Simulation summary

Formula & Theory & Result \\
\hline
insertion reaction of Al(SiH₃) with the ClH₂Si-F bond & OrbMol (a learned potential, on PBE0 structures) & BE of the complex 19.65 kJ mol⁻¹; insertion barrier height 51.62 kJ mol⁻¹; ΔE of reaction -149.82 kJ mol⁻¹ \\
In for Si in plane 2 (site 4, with 1 Ti and 4 Si as neighbours) at a contact of amorphous Ti0.50Si0.50 on Si, sample 19 & r²SCAN (VASP, relaxed) & E_seg relative to the bulk -1.13 eV; change in electron barrier height (ΔΦ_B,n) 0.318 eV; dopant-induced volume change 7.42 Å^3 \\
sample 4 of the Ge/amorphous Ti₀.₅₀Ge₀.₅₀ junction with Ge replaced by S at site 3 of the film (neighbour shell of 1 Ti and 4 Ge) & PET-MAD (a learned potential, unrelaxed) & E_seg relative to the bulk -1.28 eV \\
reaction of H₂FSi–OCH₃ with HF and CH₃OH & CCSD(T) at the basis limit & activation energy -0.238 eV; ΔE_rxn -0.311 eV \\
Ru (101̄5) GB decorated with S on the dilated substitutional site & LDA (CP2K, on a learned potential's structure) & specific resistance AR 0.7287 fΩ m² \\
O₂ on a clean Pt monolayer on Nb(110) & PET-MAD (a learned potential) & barrier to O₂ dissociation 0.00 eV; dissociative adsorption energy of O₂ -2.94 eV \\
a Σ19(331) grain boundary in Cu with its tight atom taken out, in a 2-fold cell & LDA (CP2K, unrelaxed, minimal basis) & specific resistance AR 0.3154 fΩ m² \\
Ir Σ11(113) grain boundary with H at interstitial site 2 and Si substituted at the loose site & DFT (r2SCAN) & per-defect segregation energy -0.608 eV; γ_GB -0.987 J/m^2; excess free volume 1.52 Å \\